Computed values

| crystal | space group | case | experiment | theory | result |
|---|---|---|---|---|---|
| ordered Ba0.75Ca0.25Nd2PdO5 | Fdd2 | without spin polarization | - | DFT (r2SCAN) | atomic volume 15 Å^3/atom |
| RbBaH3 | R-3 | - | - | r2SCAN+rVV10 | D_calc 2.94 g cm⁻³; signed distance to the hull of all other phases (positive above) 120 meV per atom; atomization energy per atom 2.40 eV/atom |
| Si: silicon with 1 C, 1 F and 1 H added, and 2 Si removed, structure 7af615 | - | - | - | DFT (r2SCAN) | energy change from the start -2.01 eV |
| HgF2 | P-3m1 | - | HgF2 (Fm-3m): formation enthalpy -405 kJ/mol (298 K) | rev-vdW-DF2 | E_form -1.4 eV/atom |